DFT results

| Crystal | Case | Theory | Remark | Initial-state ΔBE(Zn 1s) vs. the Zn mean in the defect-free film [eV] | Zn 1s binding energy shift in the initial-state approximation, relative to the same atom without the defect [eV] |
|---|---|---|---|---|---|
| low-density amorphous InGaZnO4 (5.53 g/cm³) | Zn atom (bonded to 4 O; 3.16 Å from the defect) at an O vacancy holding one H (charge -1; as H on metal; the missing O was bonded to 2 In and 1 Ga; nearest metals In at 1.9 Å, Ga at 1.9 Å, In at 2.1 Å, Zn at 3.9 Å and Zn at 3.9 Å) | r2SCAN | not checked against measurements; a learned potential made the glass; metals trap two of the electrons, and in HSE06 such forms are almost never as stable as charge +1; without the cell's charged background, about 0.2 eV higher per unit of positive charge; with the core hole its sign may differ | -0.46 | -0.14 |